Calculated properties

Compound	Functional	Remark	Result
V3Sn–O-terminated diamond (110) interface	r2SCAN with HSE06 band edges	this method failed its lab check	barrier height Φ_Bn 3.22 eV; barrier height Φ_Bp 2.08 eV
TiSi–Si (110) interface, with segregated C	r2SCAN with HSE06 band edges	this method failed its lab check	barrier height Φ_Bn 0.46 eV; barrier height Φ_Bp 0.66 eV
Im-3m Mo (110)/P-3m1 MgCl2 (0001) stack	r2SCAN+rVV10 with HSE06 band edges	this method failed a lab check: a barrier's change between two metals on one substrate	barrier height Φ_Bn 1.75 eV; barrier height Φ_Bp 5.26 eV
Ag (110)–monolayer MoSe2 interface	r2SCAN+rVV10 with HSE06 band edges	this method failed a lab check: a barrier's change between two contacts, against spectra	barrier height Φ_Bn 0.436 eV; barrier height Φ_Bp 1.369 eV
monolayer WSSe (S side down) on VS2	r2SCAN+rVV10 with HSE06 band edges	this method failed a lab check: a barrier's change between two contacts, against spectra	barrier height Φ_Bn 1.423 eV; barrier height Φ_Bp 0.507 eV
P63/mmc V2AlC(0001) on P4/nmm AgLaOS(001)	r2SCAN+rVV10 with HSE06 band edges	this method failed a lab check: a barrier's change between two metals on one substrate	barrier height Φ_Bn 1.64 eV; barrier height Φ_Bp 0.75 eV
P21/m TaSe3(10-2) on Cmc21 Ag2GeS3(100)	r2SCAN+rVV10 with HSE06 band edges	this method failed a lab check: a barrier's change between two metals on one substrate	barrier height Φ_Bn 0.80 eV; barrier height Φ_Bp 0.82 eV
Au2Bi on Si(001)	r2SCAN with HSE06 band edges	this method failed its lab check	barrier height Φ_Bn 0.67 eV; barrier height Φ_Bp 0.45 eV
P63/mmc Tc(0001) on C2/c CaGa4O7(100)	r2SCAN+rVV10 with HSE06 band edges	this method failed a lab check: a barrier's change between two metals on one substrate	barrier height Φ_Bn 1.43 eV; barrier height Φ_Bp 3.05 eV
HfW2–BAs (001) interface	r2SCAN with HSE06 band edges	this method failed its lab check	barrier height Φ_Bn 0.95 eV; barrier height Φ_Bp 0.81 eV
4H-SiC/a-Be0.7Ta0.3O1.45 interface	r2SCAN with hybrid band edges	a learned potential made the glass; this method failed a lab check: barrier for electrons	electron injection barrier 0.692 eV
AuCu3–diamond (001) interface	r2SCAN with HSE06 band edges	this method failed its lab check	barrier height Φ_Bn 4.17 eV; barrier height Φ_Bp 1.12 eV
amorphous Ta0.6Ge0.4O2.3 on Ge7Sn	r2SCAN with hybrid band edges	a learned potential made the glass; this method failed its lab check	electron injection barrier 2.188 eV; hole injection barrier 4.051 eV
Ca–AlSb (001) interface	r2SCAN with HSE06 band edges	this method failed a lab check: a barrier's change between two contacts on one III–V crystal; this method failed a lab check: a barrier's change between two nitrides or other such compounds on Si or Ge	barrier height Φ_Bn 0.48 eV; barrier height Φ_Bp 1.10 eV
Mo (111)–monolayer ZrS3 interface	r2SCAN+rVV10 with HSE06 band edges	the sheet didn't stay whole; this method failed a lab check: a barrier's change between two contacts, against spectra	barrier height Φ_Bn 0.055 eV; barrier height Φ_Bp 1.969 eV
Pt3Si on SiGe(001)	r2SCAN with HSE06 band edges	-	barrier height Φ_Bn 0.72 eV; barrier height Φ_Bp 0.32 eV
Zr5Si3–Si (110) interface, with segregated H	r2SCAN with HSE06 band edges	this method failed its lab check	barrier height Φ_Bn 0.34 eV; barrier height Φ_Bp 0.78 eV
NiSi–Si (001) interface, with segregated H	r2SCAN with HSE06 band edges	this method failed its lab check	barrier height Φ_Bn 0.60 eV; barrier height Φ_Bp 0.52 eV
Pm-3m NdCd(110) on Immm Na2PtO2(001)	r2SCAN+rVV10 with HSE06 band edges	this method failed a lab check: a barrier's change between two metals on one substrate; 4f levels left out	barrier height Φ_Bn 0.50 eV; barrier height Φ_Bp 2.69 eV
P63/mcm Hf5Ge3(10-11) on Pnma BaCu2S2(001)	r2SCAN+rVV10 with HSE06 band edges	this method failed a lab check: a barrier's change between two metals on one substrate	barrier height Φ_Bn 1.49 eV; barrier height Φ_Bp 0.54 eV
I4/mmm TiGa3 (112)/4H SiC (11-20) stack	r2SCAN+rVV10 with HSE06 band edges	this method failed a lab check: a barrier's change between two metals on one substrate	barrier height Φ_Bn 1.58 eV; barrier height Φ_Bp 1.57 eV
VSi2–Si (001) interface, with segregated S	r2SCAN with HSE06 band edges	this method failed its lab check	barrier height Φ_Bn 0.52 eV; barrier height Φ_Bp 0.60 eV
ScB12–AlGaN2 (000-1) interface	r2SCAN with HSE06 band edges	this method failed its lab check	barrier height Φ_Bn 0.90 eV; barrier height Φ_Bp 3.28 eV
PtTe–monolayer WSSe (Se side down) interface	r2SCAN+rVV10 with HSE06 band edges	this method failed a lab check: a barrier's change between two contacts, against spectra	barrier height Φ_Bn 1.42 eV; barrier height Φ_Bp 0.51 eV
TaNi2Ga–6H-SiC (000-1) interface	r2SCAN with HSE06 band edges	this method failed its lab check	barrier height Φ_Bn 1.01 eV; barrier height Φ_Bp 1.90 eV
Sn-terminated SrSnO3 (010)–Cu (111) interface	r2SCAN+rVV10 with HSE06 band edges	-	barrier height Φ_Bn 1.07 eV
Pd5B2–6H-SiC (0001) interface	r2SCAN with HSE06 band edges	this method failed its lab check	barrier height Φ_Bn 1.14 eV; barrier height Φ_Bp 1.77 eV
Ti5Ge3–c-BN (001) interface	r2SCAN with HSE06 band edges	this method failed its lab check	barrier height Φ_Bn 3.29 eV; barrier height Φ_Bp 2.50 eV
VRh3 on diamond(111)	r2SCAN with HSE06 band edges	this method failed its lab check	barrier height Φ_Bn 4.53 eV; barrier height Φ_Bp 0.77 eV
LaScO3 (001)–Sn (100) interface	r2SCAN+rVV10 with HSE06 band edges	-	barrier height Φ_Bn 2.34 eV
Ti2N–InAlAs2 (001) interface	r2SCAN with HSE06 band edges	this method failed its lab check	barrier height Φ_Bn 0.50 eV; barrier height Φ_Bp 0.86 eV
Pm-3m Cu3Au (111)/C2/m MnPS3 (001) stack	r2SCAN+rVV10 with HSE06 band edges	this method failed a lab check: a barrier's change between two metals on one substrate	barrier height Φ_Bn 1.02 eV; barrier height Φ_Bp 1.97 eV